Within PET-OMAD-S (machine-learned potential), Sr₃NBi [Pm-3m, no. 221] is found to have a volume of 27.6 Å^3/atom.